Task: estimate the LAK on r2SCAN geometries result for InGaZnO4 (space group R3m) doped with 1.4×10²¹ cm⁻³ W on 11.1% of the Zn sites (Ga and Zn ordered into separate layers, periodic C1h impurity centers in the neutral charge state, lattice vectors from r2SCAN before doping, SOC off) (remark: not checked against measurements).
Answer: mean energy of the second-lowest majority-spin W d level in the conduction band (above the valence band edge) 4.78 eV, bottom of the second-lowest majority-spin W d level in the conduction band (above the valence band edge) 4.70 eV, top of the second-lowest majority-spin W d level in the conduction band (above the valence band edge) 4.84 eV, filling of the second-lowest majority-spin W d level in the conduction band 0.0 % and share on W of the second-lowest majority-spin W d level in the conduction band 62 %

Task: estimate the TASK on r2SCAN geometries result for SnO2 (P42/mnm) with W on 3.12% of the Sn sites (8.6×10²⁰ cm⁻³) (periodic array of neutral dopants, at the undoped r2SCAN lattice, no spin-orbit coupling) (remark: not checked against measurements; dopant states pin the Fermi level, so the carrier count is an estimate).
Answer: mean energy of the second-lowest majority-spin W d level in the conduction band (above the valence band edge) 3.83 eV, bottom of the second-lowest majority-spin W d level in the conduction band (above the valence band edge) 3.83 eV, top of the second-lowest majority-spin W d level in the conduction band (above the valence band edge) 3.84 eV, filling of the second-lowest majority-spin W d level in the conduction band 0.0 % and share on W of the second-lowest majority-spin W d level in the conduction band 75 %

Task: estimate the r2SCAN meta-GGA result for SnO2 (P42/mnm) with W on 4.17% of the Sn sites (1.1×10²¹ cm⁻³) (periodic array of neutral dopants, at the undoped r2SCAN lattice, no spin-orbit coupling) (remark: not checked against measurements; dopant states pin the Fermi level, so the carrier count is an estimate).
Answer: mean energy of the second-lowest majority-spin W d level in the conduction band (above the valence band edge) 3.09 eV, bottom of the second-lowest majority-spin W d level in the conduction band (above the valence band edge) 3.06 eV, top of the second-lowest majority-spin W d level in the conduction band (above the valence band edge) 3.12 eV, filling of the second-lowest majority-spin W d level in the conduction band 10 % and share on W of the second-lowest majority-spin W d level in the conduction band 69 %

Q: What does r2SCAN meta-GGA give for InGaZnO4 (R3m) with W on 25% of the Ga sites (3.1×10²¹ cm⁻³) (crystal with Ga and Zn in separate layers, periodic array of neutral dopants, at the undoped r2SCAN lattice, site symmetry m, no spin-orbit coupling) (remark: not checked against measurements; another form is close in energy, and other methods may prefer it; its carriers are neither clearly free nor bound)?
A: The mean energy of the second-lowest majority-spin W d level in the conduction band (above the valence band edge) is 3.09 eV, the bottom of the second-lowest majority-spin W d level in the conduction band (above the valence band edge) is 2.86 eV, the top of the second-lowest majority-spin W d level in the conduction band (above the valence band edge) is 3.17 eV, the filling of the second-lowest majority-spin W d level in the conduction band is 78 % and the share on W of the second-lowest majority-spin W d level in the conduction band is 69 %.